Simulation summary

[hybrid DFT (HSE06)] GeO2, (001)-oriented film, around 10 Å in thickness: conduction band minimum below the vacuum level = 5.0 eV
[SOGGA] pilsenite (Bi4Te3), yttrium atom occupying a bismuth lattice site (6-fold site), 1 of 16 replaced: substitution energy = -2.5 eV
[PET-OMat-S (machine-learned potential)] FeCo3Ni8 [P-31m] (remark: without LO-TO splitting): highest Γ-point phonon frequency = 287 cm^-1
[HLE16] Sc4SiGe3O14 [P1]: effective mass of electrons = 4.32 m₀
[DFT-PBEsol] BaSrSi3 [Amm2]: mean atomic volume = 25 Å3/atom
[hybrid DFT (HSE06)] ordered Si0.25Ge0.75O2 [P21212]: theoretical density = 3.348 g/cm^3, mean NN distance = 1.685 angstrom, lattice parameter a = 7.142 angstrom, lattice parameter b = 7.192 angstrom, lattice constant c = 7.221 angstrom, average distance d_avg from Si to the 4 nearest atoms = 1.620 angstrom
[hybrid DFT (HSE06)] CaLa2ThN4 (100) surface [I4/mmm], t_film = 10.2 Å: γ_surf = 0.7 J/m2
[DFT (LDA)] WCr (001) surface [Imma], t_film = 12.8 Å (remark: doubtful: it includes the strain energy of another functional's geometry): γ_surf = 3.5 J/m2
[DFT (r2SCAN)] MgNi2Si2 (100) surface [I4/mmm], t_film = 9.5 Å: work function = 4.6 eV
[DFT-PBEsol] FePd2Ni5 (100) surface [I4/mmm], t_film = 3.6 Å: work function = 5.1 eV
[r2SCAN+D3(BJ)] Y3PdZn3Ge2 (10-10) surface [P-62m], t_film = 11.8 Å: work function = 3.0 eV
[PET-MAD-S 1.6 (machine-learned potential)] V8GaC4 [P-1], neutral Ga-on-V antisite (site 1 of 4), 26-atom cell, from the pure elements: formation energy E_f = 2.4 eV
[SCAN+rVV10] AuCoS2 [P2/c], neutral Au-on-S antisite, 32-atom cell, from the pure elements (remark: doubtful: it includes the strain energy of another functional's geometry): formation energy E_f = 2.4 eV
[hybrid DFT (HSE06)] Y3GaSi3 (010) surface [Imm2], t_film = 10.4 Å: D(E) averaged from about 0.2 eV below to about 0.2 eV above EF = 0.446 states/eV per atom
[HSE12s] CdZn3S3Te [Cm], (010) surface, 9.9 Å film: computed energy band gap = 2.7 eV
[r2SCAN+SOC] CaMgAuIn (110) surface [C2/m], t_film = 4.1 Å: work function = 3.0 eV
[OFR2] MgHfPd2 [P63/mmc], neutral Hf-on-Mg antisite, 32-atom cell: D(E) averaged from about 0.4 eV below to about 0.4 eV above EF = 0.605 states/eV per atom
[DFT (r2SCAN)] Fe5PtPdNi3 [Amm2]: D(E) averaged from about 0.2 eV below to about 0.2 eV above EF = 0.546 states/eV per atom, spin polarisation in the vicinity of the Fermi level = -52.33 %, maximum spin magnetic moment on a single atom = 3.031 μ_B
[HISS] KP (100) surface [P212121], t_film = 6.0 Å (remark: doubtful: it includes the strain energy of another functional's geometry): γ_surf = 0.3 J/m2
[DFT (r2SCAN)] HfAuZn4 [P6/mmm]: lattice parameter a = 4.300 angstrom, lattice constant c = 5.902 angstrom
[DFT-PBEsol] ScPd14Zn [P4/mmm]: compression modulus = 189 GPa
[optB88-vdW] Sr2ZnGa3Al4 [P-4m2]: D(E) averaged from about 0.4 eV below to about 0.4 eV above EF = 0.249 states/eV per atom
[MACE-MPA-0+D3(BJ) (machine-learned potential)] WMoSe2Te2 [Cm]: arithmetic mean of the Voigt and Reuss shear moduli = 23.41 GPa, Hill-averaged Young's modulus = 60.66 GPa, Poisson's ratio from the Hill-averaged bulk and shear moduli = 0.296
[DFT (r2SCAN)] fcc Ir [Fm-3m], rhenium substitutional, 6.25% Re doping: D(E) averaged from about 0.4 eV below to about 0.4 eV above EF = 0.878 states/eV per atom
[PET-OMat-S (machine-learned potential)] YCuS2 [P21/c], neutral copper vacancy, 32-atom supercell, elemental reference states: formation energy E_f = 0.2 eV
[HISS] Sc6BiO12 [R-3], neutral scandium vacancy, 38-atom simulation cell (remark: doubtful: the cells may differ in a second way, such as a distortion that only some of them made, so their differences needn't come from the stated change): D(E) averaged from about 0.4 eV below to about 0.4 eV above EF = 0.249 states/eV per atom
[DFT (r2SCAN)] Mn2GeO4, (010) film, about 14 Å thick, with Zn for the outermost Mn: VBM depth below vacuum = 4.7 eV
[DD-RSH-CAM] CuAlSnSe4 [I-4], bismuth atom occupying a tin lattice site, 1 of 5 replaced: computed largest eigenvalue gap in the neighborhood of the Fermi level = 0.992 eV, computed ε(lowest unoccupied) − ε(highest occupied) = 0.718 eV, total magnetization of the cell = 1 μ_B, maximum spin magnetic moment on a single atom = 0.137 μ_B; vs measured: undoped CuAlSnSe4 (tetragonal): band gap = 1.9 eV
[hybrid DFT (HSE06)] Ti2NbB4 (100) surface [Immm], t_film = 7.6 Å: work function = 4.0 eV
[hybrid DFT (HSE06)] Cr3CN (110) surface [Cmcm], t_film = 10.5 Å: work function = 4.0 eV
[DFT (r2SCAN)] SiSO [I212121]: mean atomic volume = 18 Å3/atom
[DFT-PBEsol] MgZrRuRh [F-43m], (110) surface, 4.5 Å film: D(E) averaged from about 0.2 eV below to about 0.2 eV above EF = 1.130 states/eV per atom